1. trimethylsilylated α-cristobalite SiO<sub>2</sub>(101) (2.4 OSiMe3/nm², 2.4 OH/nm²), S atom (bonded to O of the surface; accepting 2 H bonds from O) of adsorbed atomic S, 0.61 nm⁻² coverage: PBEsol ΔSCF on r2SCAN+rVV10 geometries (remark: not checked against measurements; one of several forms of this termination; at best metastable, as a reacted form is lower; less sure, as electrons probably drifted into a level that the hole pulls down) XPS chemical shift of S 2p3/2 vs. S bonded to 2 H in H<sub>2</sub>S(g) -2.48 eV
2. monoclinic HfO<sub>2</sub> (-111) surface after fluorination (18.3 × 10¹⁴ F atoms/cm²), S atom (bonded to 2 H, and to Hf of the surface) of intact adsorbed H2S, 0.76 nm⁻² coverage: HSE06 ΔSCF on r2SCAN+rVV10 geometries (remark: not checked against measurements; the surface is metastable, as it has a lower form; a bond of the surface opens) XPS chemical shift of S 2p3/2 vs. S bonded to 2 H in H<sub>2</sub>S(g) 0.36 eV
3. hydroxylated monoclinic ZrO2(-111), with 4.5 bridging OH per nm², S atom (bonded to H and C, and to Zr of the surface; donating an H bond to O) of intact adsorbed BuSH, coverage 0.75 per nm²: HSE06 ΔSCF on r2SCAN+rVV10 geometries (remark: not checked against measurements; at best metastable, as a reacted form is lower; a bond of the surface opens) core-level S 2p3/2 binding-energy shift (relative to S bonded to H and C in gaseous BuSH) -1.44 eV
4. AlN(0001), with three F for every four top Al atoms, S atom (bonded to H and C, and to Al of the surface; donating an H bond to F) of intact adsorbed EtSH, coverage 1.00 per nm²: HSE06 ΔSCF on r2SCAN+rVV10 geometries (remark: not checked against measurements; the slab has an unscreened polarization field; a bond of the surface opens) S 2p3/2 binding energy shift vs. S bound to H and C in gaseous EtSH 0.79 eV